compound  symmetry  functional  high-frequency dielectric constant used as input to AMSET
CdBi2O2Se2  P42/nmc, no. 137  perturbation theory (r²SCAN)  9.2
Mg5Se4S  Immm, no. 71  perturbation theory (r²SCAN)  5.6